Calculated properties

We ran DFT-r2SCAN on Zr3Ta3FeGa2 in P-62m and found that its resistivity times mean free path along worst axis is 38.8 ×10⁻¹⁶ Ω m².